Crystal	Space group	System	Functional	Remark	Result
CoCr₂Pb	Fm3̄m, cubic	-	SevenNet-l3i5 (machine-learned potential)	-	volume 15.3 Å³/atom
Hf₂O₈TaZr	Pmm2, orthorhombic	(001) plane strained biaxially by -0.5%	DFT-PBEsol	-	theoretical band gap 0.00 eV
Al4PN3	Cm	-	MACE-MPA-0 (machine-learned potential)	without LO-TO splitting	highest zone-center phonon frequency 639 cm-1
AlBIn₂Sb₄	P4̄m2, tetragonal	-	DFT-PBE	-	density 5.246 g/cm³; mean distance to the nearest neighbour 2.634 Å; lattice constant a 4.333 Å; lattice constant c 12.72 Å; mean distance from the B site to its 4 nearest neighbours 2.474 Å